DFT results

| compound | theory | remark | result |
|---|---|---|---|
| Ru on S's site in free-standing monolayer 2H-MoS2 | r2SCAN+rVV10 | a lower bound, as the guest's own compounds aren't counted; not checked against measurements | uncharged-defect formation energy (Mo-rich, μ_Ru from bulk hcp Ru) 3.39 eV; uncharged-defect formation energy (S-rich, μ_Ru from bulk hcp Ru) 4.77 eV |
| Ge on W's site in free-standing monolayer 2H-WSe2 | r2SCAN+rVV10 | not checked against measurements | formation energy when neutral (from diamond-structure Ge and bcc W) 4.25 eV |
| an adatom of F on free-standing monolayer 2H-MoTe2 | r2SCAN+rVV10 | not checked against measurements | formation enthalpy of the neutral defect with respect to F<sub>2</sub>(g) -1.38 eV |
| vanadium substituting for W next to a vacancy of S in an isolated, free-standing 2H-WS<sub>2</sub> monolayer | rev-vdW-DF2 | not checked against measurements | formation energy when neutral (from bcc V, bcc W and α-S) 2.96 eV |
| an adatom of Na on free-standing monolayer 2H-MoSe2 | rev-vdW-DF2 | depends on the cell's size; not checked against measurements | neutral defect formation energy referenced to bcc Na 0.02 eV |
| free-standing 1T-PtSe<sub>2</sub> monolayer with Se at the Pt site | HSE | depends on the cell's size; a hybrid suits the metal reservoir poorly; not checked against measurements | formation energy when neutral (from solid Se and fcc Pt) 2.35 eV; neutral defect formation energy (Pt-rich) 3.12 eV; neutral defect formation energy (Se-rich) 0.80 eV |
| phosphorus on the boron site in freestanding monolayer h-BN | rev-vdW-DF2 | depends on the cell's size; not checked against measurements | formation energy when neutral (from black P and α-B) 2.95 eV |